PBEsol predicts that PbHgS₂ [Pmc2₁, no. 26] (at the lattice parameters of CdHgS₂) has a calculated smallest direct gap of 0.687 eV. HSE06 gives TiAg4Al [Cmmm] a lowest zone-centre optic mode frequency (negative when imaginary) of 19.08 1/cm.